DFT results

r2SCAN run on A15 V3Pt (space group Pm-3n), +1.5% uniaxial strain along [110] finished: density of electronic states g(E) within roughly 0.2 eV on either side of the Fermi level = 1.370 states/eV per atom, elastic strain energy = 2.414 meV atom⁻¹, σ (uniaxial, tension positive) = 3.808 GPa
LDA run on HfRh6Ga (space group P4/mmm, #123) finished: density of electronic states g(E) within roughly 0.2 eV on either side of the Fermi level = 0.854 states/eV per atom